DFT results

| Compound | Symmetry | Theory | 44 component of the elastic stiffness tensor in Voigt notation [GPa] | 55 component of the elastic stiffness tensor in Voigt notation [GPa] | 66 component of the elastic stiffness tensor in Voigt notation [GPa] | 15 component of the elastic stiffness tensor in Voigt notation [GPa] | 25 component of the elastic stiffness tensor in Voigt notation [GPa] | 35 component of the elastic stiffness tensor in Voigt notation [GPa] |
|---|---|---|---|---|---|---|---|---|
| Bi2(SO4)(TeO3)2 | C2/c | r2SCAN | 28.0 | 32.0 | 15.7 | 3.6 | -6.9 | 6.5 |
| Ni$_{2}$Rh$_{2}$Zn | No. 12 | r2SCAN | 122 | 66.6 | 112 | 39.7 | -4.7 | -16.2 |